Within HSE06 on r²SCAN geometries, an O atom (bonded to 1 In and 3 Ga; to 1 In and 2 Ga without the defect; 3.77 Å from the defect) at an O vacancy with two H 4.0 and 5.8 Å away (charge +2; as one H on metal and a hydroxyl; the missing O was bonded to 3 Ga; the metals nearest to the vacant site are Ga at 2.1 Å, Ga at 2.2 Å, Ga at 2.6 Å, Ga at 2.8 Å and Ga at 3.0 Å) in amorphous In-Ga oxide (In:Ga = 1:5) (remark: such values missed their lab check; a learned potential made the glass; includes a lasting rearrangement of the glass; the sign means little, as η is near 1) is found to have a ¹⁷O NMR quadrupolar coupling parameter C_Q of 2.09 MHz.
Within DFT-HSE06, hafnium replacing aluminum paired with scandium replacing aluminum in 2H-aluminium nitride (charge -1, spin 1, about Cs symmetry, nucleus: N with 2 Al at 1.80 Å, 1 Hf at 2.05 Å and 1 Sc at 2.15 Å, 2.05 Å from the atom with the most spin) is found to have a ¹⁴N principal hyperfine coupling constant (smallest in magnitude) of -0.59 MHz, a principal component of A(¹⁴N) with the second-largest magnitude of -1.03 MHz, an A(¹⁴N) principal value (largest in magnitude) of -3.36 MHz and a core polarisation term of the ¹⁴N isotropic HFCC of -0.40 MHz.
Within r²SCAN+rVV10, the etch step (*Si)3SiBr + NH3(g) → (*Si)3Si(NH2) + HBr(g) (NH3 replacing Br) on Si(111), with one Br on each top Si atom (1.15 nm² cell) is found to have a change in zero-point energy from the adsorbed reactant to the transition state of 0.12 eV, a zero-point vibrational energy (ZPVE) contribution to the transition state energy relative to isolated reactants of 0.14 eV, a zero-point energy correction to the adsorption energy prior to reaction of 0.03 eV and a ΔE_ZPE (separated reactants → separated products) of -0.10 eV.
The band of the symmetric C-H stretch of CH3 bonded to N (2 modes per cell) at the reacting site after the step SiMe3(NMe2) → SiMe3* + NMe2* on bare α-quartz SiO₂(0001) surface, dangling bonds closed by siloxane bridges (computational cell 1.4 nm² in area) was studied in DFT-PBEsol (remark: the product may have lower forms), where its average interatomic distance in the bonds that stretch equals 1.109 Å.